DFT (r2SCAN) run on Co5PbGe (P4/mmm, tetragonal) (remark: doubtful: the cell isn't fully relaxed) finished: density of states within about 0.2 eV of the Fermi level = 1.031 states/eV per atom, spin polarisation near the Fermi level = -61.64 %, largest spin moment on one atom = 2.023 μB
vdW-DF2 run on Mn2Fe5Pt (P4mm, tetragonal) finished: density of states within about 0.2 eV of the Fermi level = 1.078 states/eV per atom, spin polarisation near the Fermi level = 23.99 %, largest spin moment on one atom = 3.077 μB
AM05 run on CoNiSi2 (Pmn21, orthorhombic) finished: density of states within about 0.4 eV of the Fermi level = 0.426 states/eV per atom
DFT (LDA) run on Ba2CoCuN (P4/mmm, tetragonal) finished: density of states within about 0.2 eV of the Fermi level = 0.443 states/eV per atom